DFT (r2SCAN) gives hexagonal Pt5K (space group P6/mmm) a ħω_p of 4.86 eV, an rms Fermi velocity ⟨v_F²⟩^(1/2) of 4.64 ×10⁵ m/s, a ρ·λ of 10.7 ×10⁻¹⁶ Ω m², a min. plasma freq. of 4.57 eV, a largest principal value of ωp of 5.41 eV and a best-axis ρλ of 8.58 ×10⁻¹⁶ Ω m².

DFT (r2SCAN) gives orthorhombic BiSnPt2 (space group Pmmn) a ħω_p of 5.29 eV, an rms Fermi velocity ⟨v_F²⟩^(1/2) of 7.29 ×10⁵ m/s, a ρ·λ of 14.0 ×10⁻¹⁶ Ω m², a min. plasma freq. of 4.81 eV, a largest principal value of ωp of 5.59 eV and a best-axis ρλ of 12.3 ×10⁻¹⁶ Ω m².

DFT (r2SCAN) predicts that orthorhombic Al2Zn3Ba (space group Cmcm) has a ħω_p of 3.52 eV, an rms Fermi velocity ⟨v_F²⟩^(1/2) of 5.98 ×10⁵ m/s, a ρ·λ of 25.2 ×10⁻¹⁶ Ω m², a min. plasma freq. of 3.14 eV, a largest principal value of ωp of 4.11 eV and a best-axis ρλ of 19.2 ×10⁻¹⁶ Ω m².

DFT (r2SCAN) gives cubic Mg23Y6Si (space group Fm-3m) a ħω_p of 2.56 eV, an rms Fermi velocity ⟨v_F²⟩^(1/2) of 3.35 ×10⁵ m/s and a ρ·λ of 28.8 ×10⁻¹⁶ Ω m².